{"compound": "SrY2Ga2O7", "space_group": "I4/mmm", "method": "r2SCAN meta-GGA", "clamped-ion permittivity ε∞ computed with the r2SCAN functional": 4.06}
{"compound": "Bi2MgO6", "space_group": "P-31m", "method": "r2SCAN meta-GGA", "clamped-ion permittivity ε∞ computed with the r2SCAN functional": 4.99}